Crystal  System  Theory  Remark  ΔE_ZPE for the forward barrier from the adsorbed state [eV]  Zero-point vibrational energy (ZPVE) correction to the transition state energy with respect to the isolated reactants [eV]  ZPE contribution to the adsorption energy of the intact reactant [eV]  ZPE(separated products) − ZPE(separated reactants) [eV]
(101) face of α-cristobalite (SiO2) bearing 4.9 single silanols (≡Si–OH) per square nanometre  reaction Y-O-H* + GaMe3 → Y-O-GaMe2* + CH4 (next cycle's ligand exchange; following O-H* + YCp3 → O-Y(C5H5)2* + CpH and then O-Y(C5H5)2* + H2O → O-Y(C5H5)(OH)* + CpH and then O-Y(C5H5)(OH)* + H2O → O-Y(OH)2* + CpH; the grafted Y is bonded to three O and one OH of the surface), 1.63 nm² cell  r2SCAN+rVV10  a surface group had already gained or lost an atom, unlike in the equation; the starting fragment isn't quite the equation's  -0.11  -0.03  0.08  0.07